| formula | case | functional | remark | result |
|---|---|---|---|---|
| W(110)-(2×1)-O (0.5 ML, threefold hollow sites) | HfCl4 adsorbed on a full inhibitor layer of (dimethylamino)trimethylsilane (bound by SiMe3(NMe2) → SiC3H9* + C2H6N*; 1.2 per nm²), less one molecule per cell,, 1.70 nm² cell | transition-state theory on optB88-vdW//r²SCAN+rVV10 | not checked against measurements; with estimated vibrations | Arrhenius activation energy for molecular desorption (250 °C) 1.82 eV; base-10 logarithm of the rate constant for desorption of the intact molecule in s⁻¹ at 150 °C -4.5; base-10 logarithm of the rate constant for desorption of the intact molecule in s⁻¹ at 250 °C -0.3; base-10 logarithm of the rate constant for desorption of the intact molecule in s⁻¹ at 350 °C 2.5 |
| amorphous HfO2 with 6.7 OH per nm² | reaction HfCl4 → HfCl3* + Cl* at a full inhibitor layer of octylphosphonic acid (bound by OctPO3H2 + OH* → PC8H17O3* + H* + H2O; 5.0 per nm²), 1.19 nm² cell, gas at 10 Pa | transition-state theory on HSE06-D3(BJ)//r²SCAN+rVV10 | not checked against measurements; from a constrained structure, not a true saddle; one patch of a glass that a learned potential made; the final products' energy is unknown; the reference layer relaxed to a lower form; with estimated vibrations | log10 of the net rate per site in s⁻¹ at 150 °C, ignoring competing reactions -36.6; log10 of the net rate per site in s⁻¹ at 250 °C, ignoring competing reactions -29.9; log10 of the net rate per site in s⁻¹ at 350 °C, ignoring competing reactions -25.4 |